Computed values

trigonal HfVW (P3m1) (on the lattice of TiVW) was studied in r2SCAN, where its density of states N(E) averaged over approximately EF ± 0.2 eV equals 1.018 states/eV per atom, its Fermi velocity averaged over the Fermi surface equals 3.496 10⁵ m/s, its direction-averaged Drude plasma frequency equals 5.588 eV, its ωp (basal plane) equals 5.241 eV, its Drude ħω_p (c-axis component) equals 6.226 eV and its mean ρ0 × λ over crystal directions equals 7.077 10⁻¹⁶ Ω m².
Within HISS, Ag3AuSn2 (P-3m1) is found to have a density of states N(E) averaged over approximately EF ± 0.2 eV of 0.266 states/eV per atom.
tetragonal Co2PdPt5 (I4/mmm) was studied in LDA (VWN), where its density of states N(E) averaged over approximately EF ± 0.2 eV equals 1.478 states/eV per atom, its spin polarization near the Fermi level equals -46.82 % and its highest spin magnetic moment among all atomic sites equals 1.932 μ_B.
hexagonal MoP (P-6m2) (+2.4% uniaxial strain along [1-100], other dimensions held) was studied in OFR2, where its density of states N(E) averaged over approximately EF ± 0.2 eV equals 0.428 states/eV per atom, its Fermi velocity averaged over the Fermi surface equals 5.719 10⁵ m/s, its strain energy equals 8.365 meV/atom and its uniaxial stress (tension positive) equals 7.967 GPa.
Within rVV10, tetragonal InMg2Rh4Zr (P4/mmm) (remark: doubtful: the average over energy may be far from the value at the Fermi level itself, and can even change the other way) is found to have a density of states N(E) averaged over approximately EF ± 0.2 eV of 0.243 states/eV per atom.
Within OFR2, tetragonal Al3CaRu2 (P4/mmm) is found to have a density of states N(E) averaged over approximately EF ± 0.2 eV of 0.536 states/eV per atom.
tetragonal BaNiSn3 (I4mm) (+2% biaxial strain in the (001) plane, other dimensions held) was studied in r2SCAN+SOC, where its density of states N(E) averaged over approximately EF ± 0.2 eV equals 0.391 states/eV per atom, its strain energy equals 9.152 meV/atom and its half-trace of the in-plane stress tensor (compression negative) equals 2.637 GPa.
Within LDA, hexagonal Al6Ga2Mn (P-62m) is found to have a density of states N(E) averaged over approximately EF ± 0.2 eV of 0.337 states/eV per atom.
cubic AlCuPdRh (F-43m) (+3% biaxial strain in the (111) plane, other dimensions held) was studied in WC, where its density of states N(E) averaged over approximately EF ± 0.2 eV equals 0.291 states/eV per atom and its Fermi velocity averaged over the Fermi surface equals 6.088 10⁵ m/s.
Within TM, In2Sb (P63/mmc) (on the lattice of In2Bi) (remark: doubtful) is found to have a density of states N(E) averaged over approximately EF ± 0.2 eV of 0.354 states/eV per atom.
Within HSE06, cubic NbO (Pm-3m) (+1% uniaxial strain along [111], other dimensions held) is found to have a density of states N(E) averaged over approximately EF ± 0.2 eV of 0.232 states/eV per atom, a strain energy of 1.655 meV/atom and a uniaxial stress (tension positive) of 4.413 GPa.
Within r2SCAN, monoclinic AuPdZn (Cm) (-2.25% biaxial strain in the (001) plane, other dimensions held) is found to have a density of states N(E) averaged over approximately EF ± 0.2 eV of 0.208 states/eV per atom, a strain energy of 18.05 meV/atom and a half-trace of the in-plane stress tensor (compression negative) of -8.957 GPa.
Within HSE06, Na2HgTe2 (P21/m) is found to have a density of states N(E) averaged over approximately EF ± 0.2 eV of 0.186 states/eV per atom.
Ti2InN (R-3m) (on the lattice of Hf2InN) was studied in r2SCAN+SOC, where its density of states N(E) averaged over approximately EF ± 0.2 eV equals 0.641 states/eV per atom and its Fermi velocity averaged over the Fermi surface equals 2.804 10⁵ m/s.
ZrNbC2 (R-3m) was studied in r2SCAN, where its density of states N(E) averaged over approximately EF ± 0.2 eV equals 0.306 states/eV per atom, its Fermi velocity averaged over the Fermi surface equals 6.652 10⁵ m/s, its direction-averaged Drude plasma frequency equals 5.705 eV, its ωp (basal plane) equals 5.594 eV, its Drude ħω_p (c-axis component) equals 5.919 eV and its mean ρ0 × λ over crystal directions equals 10.90 10⁻¹⁶ Ω m².
CoRhF6 (R-3) was studied in BLYP, where its density of states N(E) averaged over approximately EF ± 0.2 eV equals 0.664 states/eV per atom, its spin polarization near the Fermi level equals -88.93 % and its highest spin magnetic moment among all atomic sites equals 2.869 μ_B.
Within AM05, cubic AlPtW6 (Pm-3) (on the lattice of Nb6PtAl) is found to have a density of states N(E) averaged over approximately EF ± 0.2 eV of 0.490 states/eV per atom.
tetragonal ordered Hf1.5Zr0.5Rh (P4/mmm) was studied in WC, where its density of states N(E) averaged over approximately EF ± 0.2 eV equals 0.782 states/eV per atom.
monoclinic GaLaSi (C2/m) was studied in r2SCAN+D4+SOC, where its density of states N(E) averaged over approximately EF ± 0.2 eV equals 0.397 states/eV per atom.
Within r2SCAN, Ta2Co (I4/mcm) (-3% biaxial strain in the (001) plane, other dimensions held) is found to have a density of states N(E) averaged over approximately EF ± 0.2 eV of 0.748 states/eV per atom, a strain energy of 52.12 meV/atom and a half-trace of the in-plane stress tensor (compression negative) of -19.42 GPa.
trigonal C3Mo4V2 (P31m) was studied in optB88-vdW, where its density of states N(E) averaged over approximately EF ± 0.2 eV equals 0.516 states/eV per atom.
Within HSE06, hexagonal BiPSc2 (P6_3/mmc) (+1.5% biaxial strain in the (11-20) plane, other dimensions held) is found to have a density of states N(E) averaged over approximately EF ± 0.2 eV of 0.272 states/eV per atom, a strain energy of 5.941 meV/atom and a half-trace of the in-plane stress tensor (compression negative) of 2.738 GPa.
hexagonal C2SbTeTi4 (P-6m2) (on the lattice of Hf4C2SbTe) was studied in rVV10, where its density of states N(E) averaged over approximately EF ± 0.2 eV equals 0.660 states/eV per atom.
2H-Ag (+1.5% shear strain between [11-20] and [0001]) was studied in SCC-DFTB (tight binding), where its density of states N(E) averaged over approximately EF ± 0.2 eV equals 0.344 states/eV per atom, its Fermi velocity averaged over the Fermi surface equals 11.42 10⁵ m/s, its strain energy equals 0.024 meV/atom and its shearing stress equals 0.122 GPa.
Within r2SCAN-L, Au3Cu5 (Cmmm) (+2.4% biaxial strain in the (001) plane) is found to have a density of states N(E) averaged over approximately EF ± 0.2 eV of 0.270 states/eV per atom, a strain energy of 5.935 meV/atom and a half-trace of the in-plane stress tensor (compression negative) of 1.976 GPa.
trigonal Mo2S3Te3Zr (P3m1) (on the lattice of Hf2ZrS3Te3) was studied in rVV10, where its density of states N(E) averaged over approximately EF ± 0.2 eV equals 0.472 states/eV per atom, its spin polarization near the Fermi level equals 49.43 % and its highest spin magnetic moment among all atomic sites equals 1.813 μ_B.
Within HSE06, monoclinic C4Ti2V3 (C2/m) (at 8 GPa) is found to have a density of states N(E) averaged over approximately EF ± 0.2 eV of 0.290 states/eV per atom.
tetragonal Ba2Sr2Zn (P4/mmm) was studied in rMS-RPBEl, where its density of states N(E) averaged over approximately EF ± 0.2 eV equals 1.324 states/eV per atom.
cubic NiSi (P2_13) (on the lattice of NiGe) was studied in HSE06 (remark: doubtful: the average over energy may be far from the value at the Fermi level itself, and can even change the other way), where its density of states N(E) averaged over approximately EF ± 0.2 eV equals 0.254 states/eV per atom.
Hf2MnAu (P4/mmm) (on the lattice of Hf2MoAu) was studied in TPSS, where its density of states N(E) averaged over approximately EF ± 0.2 eV equals 0.647 states/eV per atom and its Fermi velocity averaged over the Fermi surface equals 3.891 10⁵ m/s.
Within TM, hexagonal Ru5W (P-62m) is found to have a density of states N(E) averaged over approximately EF ± 0.2 eV of 0.770 states/eV per atom.
Ti3AlC (Pm-3m) (-1.2% biaxial strain in the (001) plane) was studied in PBEsol, where its density of states N(E) averaged over approximately EF ± 0.2 eV equals 0.574 states/eV per atom, its strain energy equals 5.132 meV/atom and its half-trace of the in-plane stress tensor (compression negative) equals -4.949 GPa.